Simulation summary

Task: estimate the PBEsol result for CaGaZnZr [F-43m] (remark: without LO-TO splitting).
Answer: maximum zone-center phonon frequency (no LO-TO splitting) 235 1/cm

Task: estimate the PBEsol result for C5NbW4 [Amm2] (remark: without LO-TO splitting).
Answer: maximum zone-center phonon frequency (no LO-TO splitting) 672 1/cm

Task: estimate the r2SCAN result for ordered AgIn0.5Ga0.5Te2 [I-42m] (remark: without LO-TO splitting).
Answer: maximum zone-center phonon frequency (no LO-TO splitting) 208 1/cm

Q: What does r2SCAN give for LaPdSi [P-6m2] (under uniaxial strain of +2.4% in the [1-100] direction, other dimensions fixed) (remark: without LO-TO splitting)?
A: The maximum zone-center phonon frequency (no LO-TO splitting) is 280 1/cm.